With MS1, we obtain for a neutral Sn-on-Pd antisite defect (site 1 of 4) in Pd9AuSn2 [#123] (24-atom supercell, elemental reference states) (remark: doubtful: it includes the strain energy of another functional's geometry) a formation energy E_f of -1.90 eV. With PBEsol, we obtain for a neutral Ga-on-La antisite in La2Pd4GaAs3 [P-4m2] (30-atom cell, from the pure elements) a formation energy E_f of 4.13 eV. With LDA, we obtain for a neutral Cu-on-Sb antisite defect (5-fold site) in BaPdCuSb2 [#129] (30-atom supercell, elemental reference states) (remark: doubtful: it includes the strain energy of another functional's geometry) a formation energy E_f of 2.70 eV. Calculations on a neutral S vacancy defect in Y2SSe2 [#63] (30-atom supercell, elemental reference states) with HSE06 (remark: doubtful: it includes the strain energy of another functional's geometry) yield a formation energy E_f of 4.62 eV. With r2SCAN, we obtain for a neutral Sr-on-Ca antisite (3-fold site) in Sr2Ca3Zn2 [P-1] (35-atom cell, from the pure elements) a formation energy E_f of 0.12 eV. With LDA, we obtain for a neutral Nb vacancy (next to 4 Cr and 4 Nb) in Nb3Cr [Fm-3m] (32-atom cell, Nb-rich) (remark: doubtful: it includes the strain energy of another functional's geometry) a formation energy E_f of 3.78 eV. Calculations on a neutral Zr-on-Cr antisite defect in ZrCrGe [#157] (27-atom supercell, elemental reference states) with PBEsol yield a formation energy E_f of 0.05 eV. With HSE06, we obtain for the neutral Cu interstitial in Ga2Al4N3P3 [#156] (48-atom supercell, elemental reference states) (remark: doubtful: it includes the strain energy of another functional's geometry) a formation energy E_f of 2.27 eV. With PBEsol, we obtain for a neutral Pt vacancy defect (next to 1 Al, 2 Ge, 4 Pt and 4 Sc) in Sc2Pt4AlGe [#38] (24-atom supercell, elemental reference states) a formation energy E_f of 2.23 eV. With PET-MAD-S 1.6 (machine-learned potential), we obtain for a neutral Ir self-interstitial in IrGe4 [#15] (30-atom cell, Ir-rich growth conditions) a formation energy E_f of 0.79 eV. Calculations on a neutral Te vacancy defect in indium(II) telluride (InTe) [#225] (32-atom cell, In-rich growth conditions) with r2SCAN yield a formation energy E_f of 0.75 eV. With rSCAN, we obtain for the neutral B interstitial in NbCrN [#129] (24-atom supercell, elemental reference states) (remark: doubtful: it includes the strain energy of another functional's geometry) a formation energy E_f of 1.74 eV. Calculations on a neutral H interstitial in Mg3Cd2ZnS6 [P3m1] (48-atom cell, from the pure elements) with r²SCAN+D4 (remark: doubtful: it includes the strain energy of another functional's geometry) yield a formation energy E_f of 2.36 eV. With HSE06, we obtain for a neutral Al vacancy defect (site 2 of 3) in Ni6GaAl5 [#65] (36-atom supercell, elemental reference states) (remark: doubtful: it includes the strain energy of another functional's geometry) a formation energy E_f of 2.73 eV. Calculations on the neutral He interstitial in Ag3SeF2 [#71] (30-atom supercell, elemental reference states) with SOGGA11 (remark: doubtful: it includes the strain energy of another functional's geometry) yield a formation energy E_f of 2.00 eV. Calculations on a neutral Ga vacancy defect (site 3 of 3) in InGa5P6 [#3] (24-atom supercell, elemental reference states) with LAK (remark: doubtful: it includes the strain energy of another functional's geometry) yield a formation energy E_f of 4.86 eV.